DFT results

Task: estimate the ωB97M-V/SMD//B3LYP-D4 result for the Si etch reaction in which OH⁻(aq) accompanied by N(CH3)4⁺(aq) cleaves the Si-Si bond of the model cluster Si(OH)3-SiH3 (1 M pre-complexed etchant, +3 explicit H2O, associative route) (remark: this method missed its lab check).
Answer: Gibbs free energy change from the separated reactants to the product complex at 25 °C -130.3 kJ mol⁻¹

Q: What does ωB97M-V/SMD//B3LYP-D4 give for Si–N bond cleavage in Si(NH2)3-NHBH2 (a cluster model of SiBN) by H3PO4 in aqueous solution (3 additional explicit water molecules, 1 M etchant, associative mechanism) (remark: this method missed its lab check)?
A: The Gibbs free energy change from the separated reactants to the product complex at 25 °C is -47.3 kJ mol⁻¹.

Task: estimate the r²SCAN-D4/SMD//B3LYP-D4 result for the Ge-N bond-breaking reaction in wet etching of an oxidized germanium nitride surface (modeled as the cluster Ge(OH)3-NH2) by aqueous HF2⁻ (3 additional explicit water molecules, 1 M etchant, associative mechanism) (remark: this method missed its lab check).
Answer: Gibbs free energy change from the separated reactants to the product complex at 25 °C -33.2 kJ mol⁻¹

Task: estimate the r²SCAN-D4/SMD//B3LYP-D4 result for the aqueous cleavage of the Si-Sn bond of Si(OH)3-SnH3 (a cluster model of SiGeSn) by HF (3 further explicit waters, etchant at 1 mol/L, associative path) (remark: this method missed its lab check).
Answer: Gibbs free energy change from the separated reactants to the product complex at 25 °C -93.1 kJ mol⁻¹

Task: estimate the PBE0-D3(BJ)/SMD//B3LYP-D4 result for H2F3⁻ attack on a Si(OSiH3)2(OH)-OSiH3 cluster representing SiO2 with Si–O bond rupture in aqueous medium (3 additional explicit water molecules, 1 M etchant, associative mechanism) (remark: this method missed its lab check).
Answer: Gibbs free energy change from the separated reactants to the product complex at 25 °C 24.1 kJ mol⁻¹

Q: What does r²SCAN-D4/SMD//B3LYP-D4 give for In–P bond cleavage in In(OH)2(H2O)-PH2 (a cluster model of InP) by HF in aqueous solution (no further explicit waters, etchant at 1 mol/L, a path on which the metal first binds the new group) (remark: this method missed its lab check; includes the metal's uptake of water; the metal may hold too few waters)?
A: The Gibbs free energy change from the separated reactants to the product complex at 25 °C is 2.0 kJ mol⁻¹.

Q: What does ωB97M-V/SMD//B3LYP-D4 give for the aqueous cleavage of the Al-O bond of AlF2(H2O)-OAl(OH)2(H2O) (a cluster model of Al2O3) by HF2⁻ (3 further explicit waters, etchant at 1 mol/L, a path on which the metal first binds the new group) (remark: this method missed its lab check; includes the metal's uptake of water; the metal may hold too few waters; forms with a further bridge, which can be much lower, were left out)?
A: The Gibbs free energy change from the separated reactants to the product complex at 25 °C is -53.8 kJ mol⁻¹.

Task: estimate the ωB97M-V/SMD//B3LYP-D4 result for HF2⁻ attack on a B(OH)2-NHSiH3 cluster representing SiBN with B–N bond rupture in aqueous medium (3 additional explicit water molecules, 1 M etchant, associative mechanism) (remark: this method missed its lab check).
Answer: Gibbs free energy change from the separated reactants to the product complex at 25 °C 8.5 kJ mol⁻¹

Q: What does PBE0-D3(BJ)/SMD//B3LYP-D4 give for the aqueous cleavage of the Si-O bond of Si(OH)2F-OSi(OH)3 (a cluster model of SiO2) by water (3 further explicit waters, in pure water, associative path) (remark: this method missed its lab check)?
A: The Gibbs free energy change from the separated reactants to the product complex at 25 °C is 10.4 kJ mol⁻¹.

Task: estimate the ωB97M-V/C-PCM//B3LYP-D4 result for the aqueous cleavage of the In-O bond of [In(OH)3-OSi(OH)3]⁻ (a cluster model of a silicate of In) by F⁻ (3 further explicit waters, etchant at 1 mol/L, a path on which the metal first binds the new group) (remark: this method missed its lab check; continuum solvation is poor at so high a charge; includes the metal's uptake of water; the metal may hold too few waters; forms with a further bridge, which can be much lower, were left out).
Answer: Gibbs free energy change from the separated reactants to the product complex at 25 °C 8.2 kJ mol⁻¹

Q: What does r²SCAN-D4/SMD//B3LYP-D4 give for the aqueous cleavage of the Si-O bond of Si(OSiH3)F2-OSiH3 (a cluster model of SiO2) by HF with HCl (3 further explicit waters, etchant at 1 mol/L, its parts already together, associative path) (remark: this method missed its lab check)?
A: The Gibbs free energy change from the separated reactants to the product complex at 25 °C is 33.5 kJ mol⁻¹.

Task: estimate the ωB97M-V/SMD//B3LYP-D4 result for the aqueous cleavage of the Si-Si bond of SiH2-Si on an edge of a ten-atom cage cut from silicon and capped with H, as on a (100) face (a cluster model of silicon) by OH⁻ (3 further explicit waters, etchant at 1 mol/L, associative path) (remark: this method missed its lab check).
Answer: Gibbs free energy change from the separated reactants to the product complex at 25 °C -54.0 kJ mol⁻¹

Q: What does LC-ωPBE-D3(BJ)/SMD//B3LYP-D4 give for Si-O hydrolysis in Si(NHSiH3)2(OH)-OSiH3 (SiON cluster model, aqueous, H3PO4-assisted) (3 additional explicit water molecules, 1 M etchant, associative mechanism) (remark: this method missed its lab check)?
A: The Gibbs free energy change from the separated reactants to the product complex at 25 °C is 32.6 kJ mol⁻¹.

Q: What does ωB97M-V/C-PCM//B3LYP-D4 give for the aqueous cleavage of the Si-O bond of Si(CH3)(OH)2-OSiH3 (a cluster model of a low-k organosilicate) by HF with HCl (3 further explicit waters, etchant at 1 mol/L, its parts already together, associative path) (remark: this method missed its lab check)?
A: The Gibbs free energy change from the separated reactants to the product complex at 25 °C is 0.9 kJ mol⁻¹.

Q: What does PBE0-D3(BJ)/SMD//B3LYP-D4 give for the breaking of the V-O bond in a cluster model of V2O5, VO(OH)2-OVO(OH)2, by HF with H3O⁺ participation in the aqueous phase (reactants plus 3 explicit H2O, preformed etchant complex conc. 1 M, incoming group attaches to the metal first) (remark: this method missed its lab check; includes the metal's uptake of water; the metal may hold too few waters; forms with a further bridge, which can be much lower, were left out)?
A: The Gibbs free energy change from the separated reactants to the product complex at 25 °C is 19.5 kJ mol⁻¹.

Q: What does PBE0-D3(BJ)/SMD//B3LYP-D4 give for HF2⁻ attack on a SiF3-OSi(OH)F2 cluster representing SiO2 with Si–O bond rupture in aqueous medium (3 additional explicit water molecules, 1 M etchant, associative mechanism) (remark: this method missed its lab check)?
A: The Gibbs free energy change from the separated reactants to the product complex at 25 °C is -52.7 kJ mol⁻¹.

Task: estimate the ωB97M-V/C-PCM//B3LYP-D4 result for the aqueous cleavage of the Si-N bond of Si(OPO(OH)2)(OH)2-NHSiH3 (a cluster model of nitride in phosphoric acid) by HF2⁻ (3 additional explicit water molecules, 1 M etchant, associative mechanism) (remark: this method missed its lab check).
Answer: Gibbs free energy change from the separated reactants to the product complex at 25 °C -68.2 kJ mol⁻¹

Q: What does LC-ωPBE-D3(BJ)/SMD//B3LYP-D4 give for the aqueous cleavage of the Sn-O bond of Sn(OH)3-OZn(OH)(H2O)2 (a cluster model of an oxide of In, Ga, Zn or Sn, such as IGZO or ITO) by H2O2 (keeping its O-O bond) (3 further explicit waters, etchant at 1 mol/L, a path on which the metal first binds the new group) (remark: this method missed its lab check; includes the metal's uptake of water; the metal may hold too few waters; forms with a further bridge, which can be much lower, were left out)?
A: The Gibbs free energy change from the separated reactants to the product complex at 25 °C is -52.9 kJ mol⁻¹.

Task: estimate the PBE0-D3(BJ)/SMD//B3LYP-D4 result for the aqueous cleavage of the B-O bond of B(OH)2-OSi(OH)3 (a cluster model of borosilicate glass) by HF with H3PO4 (1 M pre-complexed etchant, +3 explicit H2O, associative route) (remark: this method missed its lab check).
Answer: Gibbs free energy change from the separated reactants to the product complex at 25 °C 11.6 kJ mol⁻¹

Q: What does LC-ωPBE-D3(BJ)/SMD//B3LYP-D4 give for the cleavage of the Si–N bond of the silicon nitride cluster model Si(NH2)3-N(SiH3)2 by H3PO4 in aqueous solution (3 additional explicit water molecules, 1 M etchant, associative mechanism) (remark: this method missed its lab check)?
A: The Gibbs free energy change from the separated reactants to the product complex at 25 °C is -105.1 kJ mol⁻¹.

Task: estimate the r²SCAN-D4/SMD//B3LYP-D4 result for the aqueous cleavage of the Si-Sn bond of SiF3-SnH3 (a cluster model of SiGeSn) by F⁻ (3 further explicit waters, etchant at 1 mol/L, associative path) (remark: this method missed its lab check).
Answer: Gibbs free energy change from the separated reactants to the product complex at 25 °C -114.2 kJ mol⁻¹

Task: estimate the ωB97M-V/C-PCM//B3LYP-D4 result for HF2⁻ attack on an Y(OH)2(H2O)-OY(OH)2(H2O) cluster representing Y2O3 with Y–O bond rupture in aqueous medium (1 M etchant, 3 more waters treated explicitly, bond from the metal to the incoming group forms first) (remark: this method missed its lab check; includes the metal's uptake of water; the metal may hold too few waters; forms with a further bridge, which can be much lower, were left out).
Answer: Gibbs free energy change from the separated reactants to the product complex at 25 °C -127.6 kJ mol⁻¹

Task: estimate the DLPNO-CCSD(T)/CBS//B3LYP-D4 plus ωB97M-V/SMD solvation result for Al–O bond cleavage in the aluminum silicate cluster model Al(OH)2(H2O)–OSi(OH)3 by HF with H3O⁺ in aqueous solution (reactants plus 3 explicit H2O, preformed etchant complex conc. 1 M, incoming group attaches to the metal first) (remark: this method missed its lab check; includes the metal's uptake of water; the metal may hold too few waters; forms with a further bridge, which can be much lower, were left out).
Answer: Gibbs free energy change from the separated reactants to the product complex at 25 °C -42.2 kJ mol⁻¹

Q: What does LC-ωPBE-D3(BJ)/SMD//B3LYP-D4 give for the aqueous cleavage of the Ge-Si bond of GeH(OH)2-SiH3 (a cluster model of SiGe) by F⁻ (3 further explicit waters, etchant at 1 mol/L, associative path) (remark: this method missed its lab check)?
A: The Gibbs free energy change from the separated reactants to the product complex at 25 °C is 11.3 kJ mol⁻¹.